Computed values

Calculations on fcc Ti (-1.5% biaxial strain in the (110) plane) with optB88-vdW yield a density of states within about 0.2 eV of the Fermi level of 1.675 states/eV per atom, a mean Fermi velocity of 3.548 10⁵ m/s and a mean in-plane stress, positive in tension of -2.761 GPa. With PBE, we obtain for a sheet of ScVTe10 a net moment of 0.06 μB/atom. With PET-MAD-S 1.6+D3(BJ) (machine-learned potential), we obtain for ordered W0.5Mo0.5O2 (space group P-3m1, no. 164) a bulk modulus of 90 GPa. Calculations on CdCl2 (space group R-3m, no. 166) with PBE+D3(BJ) yield a lowest optical phonon at the zone centre (negative if imaginary) of 127.3 cm⁻¹. Calculations on Ca2CdGe (space group Fmmm, no. 69) with SevenNet-l3i5 (machine-learned potential) yield an energy of formation of -0.47 eV/atom. Calculations on NiCuZn2 (space group Pmmm, no. 47) (+2.4% biaxial strain in the (010) plane) with PBE yield a lowest optical phonon at the zone centre (negative if imaginary) of 136.2 cm⁻¹. With PBEsol, we obtain for TiCoNiSi6 (space group P3m1) (+3% shear strain between [0001] and [11-20]) a mean distance to the nearest neighbour of 2.306 Å, a shortest distance from Si to its first shell of neighbours of 2.251 Å and a longest distance from Si to its first shell of neighbours of 2.887 Å. Calculations on Cs2SnBr3I3 (space group R3m, no. 160) (-1% biaxial strain in the (11-20) plane) with HSE06@PBE yield a computed band gap of 1.37 eV. As measured, unstrained Cs2SnBr3I3 (cubic, Fm-3m) has a band gap of 1.43 eV. Calculations on SrZnO2 (space group Pnma, no. 62) with PBE yield an energy of formation of -2.07 eV/atom. With revTPSS, we obtain for a two-dimensional (2D) nanosheet of ordered W0.75Mo0.25S1.75Te0.25 (+1.2% biaxial strain in its plane) (remark: doubtful) an electron affinity of 3.93 eV. With SevenNet-l3i5 (machine-learned potential), we obtain for Sr2HfRuO6 (space group P4/mmm, no. 123) a volume of 13.4 Å³/atom. Calculations on ordered LiGaSe1.5Te0.5 (space group P3m1, no. 156) (on the lattice of In2Ga2Se3Te) with PBE+D3(BJ) yield a density of states within about 0.2 eV of the Fermi level of 0.411 states/eV per atom. Calculations on ordered In0.5Al0.5As0.5Sb0.5 (space group Pm, no. 6) with PBE+D3 (remark: doubtful: it includes the strain energy of another functional's geometry) yield an energy of formation of -0.22 eV/atom. With PW91, we obtain for CoPtFe (space group P3m1, no. 156) (remark: doubtful: it includes the strain energy of another functional's geometry) an energy of formation of 0.00 eV/atom. With PET-OMat-S (machine-learned potential), we obtain for GeCSi6 (space group R3) (-3% biaxial strain in the (0001) plane, other dimensions held) an energy relative to the unstrained cell of 19.87 meV/atom and a mean in-plane stress, positive in tension of -6.878 GPa. With PBE, we obtain for a sheet of NiBi2S2Te2 (remark: doubtful) an ionization energy of 4.59 eV. With PBEsol, we obtain for CuAu-ordered Ga0.5Al0.5N a lattice constant a of 3.142 Å, a lattice constant c of 4.423 Å, a density of 4.744 g/cm³, a mean distance to the nearest neighbour of 1.908 Å, a shortest distance from N to its first shell of neighbours of 1.895 Å and a longest distance from N to its first shell of neighbours of 1.948 Å. With r2SCAN, we obtain for α′-Ag3In a mean Fermi velocity of 12.65 10⁵ m/s. With LDA, we obtain for GeSi2N4 (space group P2_1/m, no. 11) (-1% biaxial strain in the (001) plane) (remark: doubtful) a mean electron mass of 0.58 m_e. Calculations on a sheet of WMoS4 (+3% uniaxial strain in its plane, at right angles to a shortest lattice vector) with PBE yield an electron affinity of 4.17 eV. With LDA, we obtain for MnO (space group I-4m2, no. 119) (remark: doubtful) a density of states within about 0.4 eV of the Fermi level of 0.111 states/eV per atom. With PET-OMat-S (machine-learned potential), we obtain for HfSi2O6 (space group C222, no. 21) (+5.4% shear strain between [100] and [010]) an energy relative to the unstrained cell of 3.635 meV/atom and a shear stress of 1.345 GPa. With MACE-MPA-0 (machine-learned potential), we obtain for Zr5NbN6 (space group P-3m1) an energy of formation of -1.62 eV/atom. With revTPSS, we obtain for Mn2STe (space group R3m) (+0.75% shear strain between [0001] and [11-20]) a density of states within about 0.2 eV of the Fermi level of 0.362 states/eV per atom, a mean Fermi velocity of 1.903 10⁵ m/s, a spin polarisation near the Fermi level of -45.56 % and a largest spin moment on one atom of 4.369 μB.